DFT results

An interstitial C atom in zinc orthostannate (P4_122) was studied in r2SCAN meta-GGA, where its Bader charge of the C atom in charge state +4 equals 2.29 e, its Bader charge of the C atom in charge state +2 equals 1.25 e, its Bader charge of the C atom in charge state +1 equals 0.52 e and its Bader charge of the C atom in charge state 0 equals 0.33 e.

Within r2SCAN meta-GGA, an interstitial C atom in ordered Mg0.25Zn0.75Se (P-43m) (ordered alloy) is found to have a Bader charge of the C atom in charge state +2 of -0.63 e, a Bader charge of the C atom in charge state +1 of -0.69 e, a Bader charge of the C atom in charge state 0 of -0.94 e and a Bader charge of the C atom in charge state -1 of -1.16 e.